Computed values

DFT-r2SCAN run on La₂CuZn₄Ge₃ (P4̄m2) finished: imaginary part of the dielectric constant due to interband transitions at 0.5 eV = 47, imaginary part of the dielectric constant due to interband transitions at 0.75 eV = 23, imaginary part of the dielectric constant due to interband transitions at 1 eV = 34, imaginary part of the dielectric constant due to interband transitions at 1.25 eV = 26, imaginary part of the dielectric constant due to interband transitions at 1.5 eV = 25, imaginary part of the dielectric constant due to interband transitions at 2 eV = 24